Computed values

PBEsol run on orthorhombic KNbO3, neutral O monovacancy (V_{O}) (5-fold site), supercell of 30 atoms finished: mean outward shift of the defect site's first shell of neighbours = 0.077 Å, largest shift of a host atom = 0.146 Å
PBEsol run on rock salt PbSe, (001) facet, 15.2 Å slab finished: mean distance to the nearest neighbour = 2.936 Å, distance between the film's outermost nuclei = 12.09 Å, shortest distance between two atoms = 2.886 Å